First-principles data

r2SCAN run on NiPd3Be4 (103) [P4/mmm], NSP calculation finished: E_vac − EF = 4.89 eV
r2SCAN run on Ti3Re2AuHg [Cmmm], (010) surface finished: E_vac − EF = 4.54 eV
PBEsol run on TiGe (110) [Pnma] finished: E_vac − EF = 4.08 eV
r2SCAN run on FeTa2N3 (0001) [P63/mmc] finished: E_vac − EF = 3.53 eV